1. amorphous InGaZnO4, O atom (bonded to 1 In, 2 Ga and 1 Zn; 2.71 Å from the defect) at an O vacancy (charge 0; the missing O was bonded to 3 In and 1 Ga; nearest metals Ga at 1.8 Å, In at 2.0 Å, In at 2.3 Å, In at 2.6 Å and Ga at 3.6 Å): r²SCAN (remark: such values missed their lab check; a learned potential made the glass; it may ionize in a larger cell) quadrupole coupling C_Q of ¹⁷O -1.90 MHz, field-gradient asymmetry η 0.62
2. amorphous SiO2 film surface with an areal OH density of 4.1/nm², reaction [C2H2N3]* + Ru(EtCp)2 → EtCp* + [C2H2N3]Ru(EtCp) (Ru(EtCp)2 = bis(ethylcyclopentadienyl)ruthenium) at a full inhibitor layer of 1,2,4-triazole (bound by triazole + OH* → C2H2N3* + H2O; 3.4 per nm²), 1.45 nm² supercell, gas pressure 10 Pa: transition-state theory on rev-vdW-DF2//r²SCAN+rVV10 (remark: not checked against measurements; a higher saddle may lie on the way; from a constrained structure, not a true saddle; one patch of a glass that a learned potential made; the by-product is still bonded; the slab has a lower form; with estimated vibrations) log10 of the net rate per site in s⁻¹, ignoring competing reactions (150 °C) -32.8, log10 of the net rate per site in s⁻¹, ignoring competing reactions (250 °C) -27.2, log10 of the net rate per site in s⁻¹, ignoring competing reactions (350 °C) -23.3